Cu3Ni5Mn2Gd2 (No. 63) by DFT (r2SCAN) -> absolute value of the spin polarization at E_F 34 %, FM stabilisation energy against the most favourable competing order -96 meV per magnetic atom